Calculated properties

At the r2SCAN level, a (112)-oriented surface of ErPt [Cmcm, orthorhombic] shows a surface formation energy of 1.36 J/m2.
At the r2SCAN level, the (100) surface of B19 AuCd [Pmma] shows a surface formation energy of 0.79 J/m2.
According to r2SCAN, a (001)-oriented surface of Ba2RhTaO6 [P4/mmm, tetragonal] has a surface formation energy of 1.32 J/m2.
At the r2SCAN+rVV10 level, the (10-11) surface of CaCuP [P63/mmc] shows a surface formation energy of 1.45 J/m2.
According to r2SCAN, the (0001) surface of Gd2ScC2I [P-3m1] has a surface formation energy of 0.11 J/m2.
At the r2SCAN+rVV10 level, a (10-14)-oriented surface of TlSn2As2 [R-3m, rhombohedral] shows a surface formation energy of 0.62 J/m2.
At the r2SCAN level, a (111)-oriented surface of Sc3CdO [Pm-3m, cubic] shows a surface formation energy of 1.48 J/m2.
According to r2SCAN+rVV10, a (001)-oriented surface of Cs3Sr2Al10Ge2 [I4/mmm, tetragonal] (another termination) has a surface formation energy of 0.11 J/m2.
At the r2SCAN level, a (0001)-oriented surface of Ba2Pd6Cd [R-3m, rhombohedral] shows a surface formation energy of 0.87 J/m2.
According to PBE, a (110)-oriented surface of ZrHg [P4/mmm, tetragonal] has a surface formation energy of 1.24 J/m2.
According to r2SCAN, the (101) surface of Mg2Ni5CuB [I4mm] (no spin) has a surface formation energy of 2.00 J/m2.
At the r2SCAN+rVV10 level, the (10-11) surface of LuHSe [P-6m2] (another cut) (remark: may be polar) shows a surface formation energy of 1.78 J/m2.
According to PBE, a (010)-oriented surface of CsSrCu8 [Cmcm, orthorhombic] has a surface formation energy of 0.04 J/m2.
According to r2SCAN+rVV10, a (001)-oriented surface of YPd2P2 [I4/mmm, tetragonal] has a surface formation energy of 1.21 J/m2.
At the r2SCAN+rVV10 level, the (001) surface of CsPt2P2 [I4/mmm] shows a surface formation energy of 0.48 J/m2.
At the r2SCAN+rVV10 level, a (100)-oriented surface of CsTlF2 [Pmmn, orthorhombic] shows a surface formation energy of 0.27 J/m2.
At the r2SCAN+rVV10 level, the (10-2) surface of WS3 [P21/m] shows a surface formation energy of 0.24 J/m2.
At the r2SCAN level, the (010) surface of PtBeSi [Pnma] shows a surface formation energy of 0.97 J/m2.
At the PBE level, a (101)-oriented surface of Os2AlB2 [I4/mmm, tetragonal] shows a surface formation energy of 2.57 J/m2.
According to r2SCAN, a (11-20)-oriented surface of LiLa2VO6 [R-3, rhombohedral] has a surface formation energy of 0.85 J/m2.
According to r2SCAN+rVV10, a (130)-oriented surface of CuAuO3 [Cc, monoclinic] (remark: may be polar) has a surface formation energy of 1.22 J/m2.
At the r2SCAN+rVV10 level, a (107)-oriented surface of PbBr [I4/mmm, tetragonal] shows a surface formation energy of 0.14 J/m2.
According to r2SCAN+rVV10, a (110)-oriented surface of Pt3In3Ga4 [Im-3m, cubic] (another termination) has a surface formation energy of 1.19 J/m2.
At the r2SCAN+rVV10 level, a (100)-oriented surface of CrTiO5 [Cc, monoclinic] (spin-unpolarized) shows a surface formation energy of 0.58 J/m2.